DFT results

Task: estimate the HSE06 result for Pb substituting for Y (8-fold site) in Y5Si3 in P63/mcm (1 in 30).
Answer: substitution energy E_sub 1.9 eV

Task: estimate the GAM result for I incorporated on the Br sublattice (site 2 of 3) in La4AuBr5 in C2/m (on 1 of 15 sublattice sites) (remark: doubtful: it includes the strain energy of another functional's geometry).
Answer: substitution energy E_sub 0.5 eV

Q: What does mBEEF give for Bi incorporated on the Se sublattice (next to 5 Ag and 1 Te) in ordered Ag2Te0.5Se2.5 in I4/m (on 1 of 15 sublattice sites) (remark: doubtful: it includes the strain energy of another functional's geometry)?
A: The substitution energy E_sub is 0.1 eV.

Q: What does r2SCAN+D3(BJ)-ATM+SOC give for Pt incorporated on the Al sublattice in PdAl2 in Fm-3m (on 1 of 32 sublattice sites) (remark: doubtful)?
A: The substitution energy E_sub is 0.7 eV.

Task: estimate the SOGGA result for Ga substituting for Ge in BaMg2Zn2Ge2 in R-3m (1 in 8) (remark: doubtful: it includes the strain energy of another functional's geometry).
Answer: substitution energy E_sub 0.1 eV

Task: estimate the r2SCAN+rVV10 result for Se substituting for N in AgNCO in P21/m (1 in 12).
Answer: substitution energy E_sub 3.0 eV

Q: What does LDA give for Fe incorporated on the Ir sublattice (5-fold site) in Ir5Ge7 in I4mm (on 1 of 15 sublattice sites) (remark: doubtful: it includes the strain energy of another functional's geometry)?
A: The substitution energy E_sub is 0.4 eV.

Q: What does PBEsol give for Lu substituting for Zr in AgFeZr2F11 in C2/m (1 in 4)?
A: The substitution energy E_sub is -0.6 eV.

Q: What does SevenNet-l3i5 (machine-learned potential) give for As incorporated on the P sublattice in SrFe2P4 in I4/mmm (on 1 of 16 sublattice sites)?
A: The substitution energy E_sub is 0.7 eV.

Q: What does LDA give for Au substituting for Mg in Mg2ZrO4 in I41/amd (1 in 8) (remark: doubtful: it includes the strain energy of another functional's geometry)?
A: The substitution energy E_sub is 7.7 eV.

Task: estimate the PET-OMat-S (machine-learned potential) result for Li incorporated on the Mg sublattice in MgPt3O6 in Cmmm (on 1 of 4 sublattice sites).
Answer: substitution energy E_sub 2.1 eV

Task: estimate the HSE06 result for P substituting for S in a sheet of NbS2 (1 in 24) (remark: doubtful: it includes the strain energy of another functional's geometry).
Answer: substitution energy E_sub 0.5 eV

Task: estimate the PET-MAD-S 1.6 (machine-learned potential) result for Al substituting for In (site 3 of 5) in In5Ga3P4As4 in P3m1 (1 in 15).
Answer: substitution energy E_sub -0.6 eV

Task: estimate the r2SCAN+rVV10 result for Re incorporated on the Zn sublattice in ZnSnSb2 in I-42d (on 1 of 8 sublattice sites) (remark: doubtful: it includes the strain energy of another functional's geometry).
Answer: substitution energy E_sub 3.2 eV

Q: What does PBEsol give for Co incorporated on the W sublattice in D019 WIr3 (on 1 of 6 sublattice sites)?
A: The substitution energy E_sub is 1.6 eV.

Q: What does SevenNet-0 (machine-learned potential) give for In incorporated on the Zn sublattice (site 4 of 7) in ordered Cd0.125Zn0.875S in Pm (on 1 of 14 sublattice sites)?
A: The substitution energy E_sub is 0.8 eV.